With rev-vdW-DF2, we obtain for a 6-layer stack of WSe2 in AbA BcB CaC AbA BcB AbA stacking (sites lettered from the bottom, anions in capitals) (remark: not checked against measurements) a vacuum-aligned VBM (upper-side vacuum) of -5.075 eV and a conduction band minimum relative to the top vacuum level of -4.096 eV. Calculations on monolayer ZrS2 supported by a polar CuGaP2Se6 monolayer (√3×√3 on 1×1 cells, rotated by 30°, the polar layer strained to fit, the polar layer's dipole towards ZrS2, which lies on its side with the Cu) with rev-vdW-DF2 (remark: not checked against measurements) yield a vacuum-aligned VBM (upper-side vacuum) of -5.747 eV and a conduction band minimum relative to the top vacuum level of -5.494 eV.